DFT (r2SCAN) gives Hf5C3N2 (R-3m, no. 166) a ρ of 13.08 g cm⁻³, a ΔE vs. competing phases of 9 meV/atom, a cohesive energy of 7.95 eV/atom and a density of states at the Fermi level of 0.18 per eV per atom. DFT (r2SCAN) predicts that BeB2O4 (R-3, no. 148) has a ρ of 3.16 g cm⁻³, a ΔE vs. competing phases of -25 meV/atom and a cohesive energy of 6.64 eV/atom. r2SCAN+rVV10 predicts that Zn4Se3Cl2 (P21, no. 4) has a ρ of 4.60 g cm⁻³, a ΔE vs. competing phases of 43 meV/atom and a cohesive energy of 2.92 eV/atom. r2SCAN+rVV10 gives NaTlTa2O7 (Imma, no. 74) a ρ of 8.26 g cm⁻³, a ΔE vs. competing phases of 0 meV/atom and a cohesive energy of 6.19 eV/atom.